Simulation summary

We ran r2SCAN+rVV10//rev-vdW-DF2 on the reaction Ru(Me-amd)(CO)2* → Ru(CO)2* + Me-amd* on Ru(0001) (Me-amd: N,N'-dimethylacetamidinate) (remark: this method puts whole depositions too far uphill) and found that its reaction energy (each species adsorbed separately) is -0.02 eV. We ran RPBE//rev-vdW-DF2 on the surface reaction CHCC(ads) + O(ads) → CCC(ads) + OH(ads) on Mo(111) (remark: not checked against measurements) and found that its reaction energy (each species adsorbed separately) is 1.01 eV. When loss of one F atom from adsorbed SiCl2F2 to the surface, forming SiCl2F* and F*, on Si-terminated TaSi2(10-12) is calculated with optB88-vdW//rev-vdW-DF2 (remark: not checked against measurements), the reaction energy (each species adsorbed separately) is -0.36 eV. When the reaction SiH4(g) → SiH3* + H* (dissociative adsorption) at neighbouring atoms of two dimers in one row (bare Si and bare Si) on clean Si(001)-2×1 (2.36 nm² cell) is calculated with HSE06-D3(BJ)//r2SCAN+rVV10 (remark: not checked against measurements; a state with two lone dangling bonds may have a lower, spin-polarized form), the reaction energy (from the separated reactants to the product) is -2.14 eV. We ran optB88-vdW//rev-vdW-DF2 on conversion of surface-bound cyclo[C(CH)CHCHCHCH] to cyclo[C(C)CHCHCHCH] by O adatoms, with OH* as co-product, on Ir(211) (remark: not checked against measurements) and found that its reaction energy (each species adsorbed separately) is -0.13 eV. When the reaction Mo(CO)6 → Mo(CO)6* (between the inhibitors) at a full inhibitor layer of 2,2,6,6-tetramethyl-3,5-heptanedione (enol) (bound by Hthd → C11H19O2* + ½ H2; 1.3 per nm²) on clean tungsten (110) surface (1.48 nm² cell) is calculated with r2SCAN+rVV10 (remark: not checked against measurements), the reaction energy (from the separated reactants to the adsorbed products) is -3.92 eV. We ran rev-vdW-DF2//r2SCAN+rVV10 on the reaction Si-H* + MoCl5 → Si-MoCl4* + HCl on α-cristobalite SiO2(101) slab with 4.9 Si-H terminations per nm² of surface (1.63 nm² cell) (remark: not checked against measurements) and found that its reaction energy (from the separated reactants to the adsorbed products) is 0.48 eV, its reaction energy (from the separated reactants to the separated products) is 0.70 eV and its desorption energy of the gaseous product is 0.22 eV. We ran r2SCAN+rVV10//rev-vdW-DF2 on the reaction HiPr-amd* → iPr-amd* + H* on Cu(111) (HiPr-amd: N,N'-diisopropylacetamidine, iPr-amd: N,N'-diisopropylacetamidinate) (remark: not checked against measurements) and found that its reaction energy (each species adsorbed separately) is -0.04 eV.